Computed values

Q: What does r²SCAN+rVV10 give for Fe₂Se₄V (C2/m)?
A: The net magnetic moment μ is 0.00 μ_B/atom.